According to PBEsol on HSE06 geometries, the vacancy–hydrogen complex (v<sub>In</sub>–H<sub>i</sub>) in GaInO<sub>4</sub>Zn (space group P2/m) (Ga and Zn ordered in rows, charge -1, spin 1/2, on the In site with 6 O at a mean 2.19 Å, about Cs symmetry, nucleus: Zn with 5 O at 1.97 to 2.20 Å, 2.02 Å from the atom with the most spin) has a ⁶⁷Zn electric quadrupole coupling e²qQ/h of -12.9 MHz and a net spin within the atom's Voronoi cell of 0.046 electrons.

According to PBEsol on HSE06 geometries, the gallium–vacancy complex (Ga<sub>Zn</sub>–v<sub>Zn</sub>) in OZn (charge 0, spin 1/2, about C1 symmetry, nucleus: Zn with 4 O at 1.94 to 2.00 Å, 2.0 Å from the atom with the most spin) has a ⁶⁷Zn electric quadrupole coupling e²qQ/h of 11.5 MHz and a net spin within the atom's Voronoi cell of 0.013 electrons.